- wurtzite zinc monoxide [P6_3mc], Na(i), direction-averaged, q = +1, n_def = 1e20 cm⁻³, carrier-phonon scattering not included: PBEsol (partly with r2SCAN force constants) + T-matrix and Boltzmann transport (remark: the same calculation in r2SCAN missed its lab check on dopants that give free carriers; the defect's scattering is probably a little low) phonon thermal conductivity at 200 K 49.5 W/(m K), phonon thermal conductivity at 400 K 24.4 W/(m K), phonon thermal conductivity at 600 K 15.7 W/(m K)
- wurtzite aluminium nitride [P6_3mc], Ta(Al), q = +1, spin 1/2, defects at 1×10²⁶ m⁻³, phonon-electron scattering omitted, mean over crystal directions: PBEsol (partly with r2SCAN force constants) + T-matrix and Boltzmann transport (remark: the same calculation in r2SCAN missed its lab check on dopants that give free carriers; the defect's scattering is probably a little low; leaves out scattering by the defect's spin or reorientation; from a small supercell, whose images affect the defect strongly; the force constants are rough; sensitive to a small gap between the defect's levels) phonon thermal conductivity at 200 K 115 W/(m K), phonon thermal conductivity at 400 K 79.8 W/(m K), phonon thermal conductivity at 600 K 60.4 W/(m K)
- zincblende indium monophosphide [F-43m], W(In), charge-neutral paramagnetic centers with 1 unpaired electron, N_def = 1×10^20 cm^-3: r2SCAN + T-matrix and Boltzmann transport (remark: this method missed its lab check; leaves out scattering by the defect's spin or reorientation; sensitive to a small gap between the defect's levels) phonon thermal conductivity at 200 K 44.4 W/(m K), phonon thermal conductivity at 400 K 24.4 W/(m K), phonon thermal conductivity at 600 K 16.4 W/(m K)
- bixbyite diindium trioxide, Mn(In), site In (C2), q = +1, 3 unpaired electrons, free-carrier scattering off, N_def = 1×10²⁰/cm³: HSE06 (partly with r2SCAN force constants) + T-matrix and Boltzmann transport (remark: the same calculation in r2SCAN missed its lab check on dopants that give free carriers; the defect's scattering is probably a little low; leaves out scattering by the defect's spin or reorientation) phonon thermal conductivity at 200 K 19.4 W/(m K), phonon thermal conductivity at 400 K 8.76 W/(m K), phonon thermal conductivity at 600 K 5.97 W/(m K)
- cubic zinc monoselenide, As(Zn), +1 charge state, 1 × 10²⁰ defects per cm³, excluding phonon scattering by free carriers: HSE06 (partly with r2SCAN force constants) + T-matrix and Boltzmann transport (remark: the same calculation in r2SCAN missed its lab check on dopants that give free carriers; the defect's scattering is probably a little low; from a small supercell, whose images affect the defect strongly) phonon thermal conductivity at 200 K 13.6 W/(m K), phonon thermal conductivity at 400 K 7.86 W/(m K), phonon thermal conductivity at 600 K 5.39 W/(m K)
- carbon [Fd-3m], Fe(C), defect charge +1, spin moment 1 μ_B, 1×10²⁰ defects per cm³, phonon-electron scattering not included: r2SCAN + T-matrix and Boltzmann transport (remark: this method missed its lab check on dopants that give free carriers; leaves out scattering by the defect's spin or reorientation) phonon thermal conductivity at 200 K 986 W/(m K), phonon thermal conductivity at 400 K 529 W/(m K), phonon thermal conductivity at 600 K 450 W/(m K)
- zincblende aluminium arsenide [F-43m], Ge(As), q = +1, S = 2/2, without phonon–carrier scattering, n_def = 1×10²⁰ cm⁻³: HSE06 (partly with r2SCAN force constants) + T-matrix and Boltzmann transport (remark: the same calculation in r2SCAN missed its lab check on dopants that give free carriers; the defect's scattering is probably a little low; leaves out scattering by the defect's spin or reorientation; rough, as its electronic state depends on the k-points) phonon thermal conductivity at 200 K 42.5 W/(m K), phonon thermal conductivity at 400 K 26.0 W/(m K), phonon thermal conductivity at 600 K 19.4 W/(m K)
- 4H-carborundum [P6_3mc], Cd(C), 4H polytype, 1×10²⁰ cm⁻³ neutral defects on hexagonal C sites, 2 unpaired electrons each, orientational average: HSE06 (partly with r2SCAN force constants) + T-matrix and Boltzmann transport (remark: the same calculation in r2SCAN missed its lab check; leaves out scattering by the defect's spin or reorientation; from a small supercell, whose images affect the defect strongly) phonon thermal conductivity at 200 K 171 W/(m K), phonon thermal conductivity at 400 K 101 W/(m K), phonon thermal conductivity at 600 K 77.2 W/(m K)
- cubic indium monoarsenide [F-43m], Sn(As), q = +1, S = 2/2, without phonon–carrier scattering, n_def = 1×10²⁰ cm⁻³: HSE06 (partly with r2SCAN force constants) + T-matrix and Boltzmann transport (remark: the same calculation in r2SCAN missed its lab check on dopants that give free carriers; the defect's scattering is probably a little low; leaves out scattering by the defect's spin or reorientation; rough, as its electronic state depends on the k-points) phonon thermal conductivity at 200 K 17.4 W/(m K), phonon thermal conductivity at 400 K 10.1 W/(m K), phonon thermal conductivity at 600 K 7.12 W/(m K)